Formula & System & Theory & Remark & Total energy minus that of 0.937 rock-salt BaO + 0.063 rock-salt CaO [meV per formula unit] \\
\hline
rocksalt BaO with 1 Ba replaced by Ca in a supercell of 16 formula units & stress σ = 0 & r2SCAN+rVV10 & not checked against measurements & 48.2 \\